DFT results

a mean-field microkinetic model on RPBE//rev-vdW-DF2 (worse than guessing on published processes) gives the thermal ALD cycle Ru₃(CO)₁₂ / purge / HCHO / purge for Ru on Ru(0001) (doses: 10 Pa for 2 s then 100 Pa for 10 s, with 5 s purges) (remark: this model missed its lab check; the model has no sink for the precursor's carbon, so any that stays limits growth; unlimited, CVD-like growth from an endless supply of gas, with solid C favoured) a net Ru growth per cycle (100 °C) of 1200 atoms/nm², a net Ru growth per cycle (200 °C) of 140000 atoms/nm², a net Ru growth per cycle (300 °C) of 150000 atoms/nm² and a net Ru growth per cycle (400 °C) of 140000 atoms/nm².
a mean-field microkinetic model on rev-vdW-DF2 (worse than guessing on published processes) predicts that thermal ALD growth of RuSi by alternating exposure of Ru/Si-terminated CsCl-type RuSi(110) to Ru₃(CO)₁₂ and then Si₂H₆ (doses: 10 Pa for 2 s then 100 Pa for 10 s, with 5 s purges) (remark: this model missed its lab check; growth from the precursor alone may be false; the model has no sink for the precursor's carbon, so any that stays limits growth; unlimited, CVD-like growth from an endless supply of gas, off the film's composition, with solid SiC favoured) has a net Ru growth per cycle (100 °C) of 0.70 atoms/nm² and a net Si growth per cycle (100 °C) of 1.1 atoms/nm².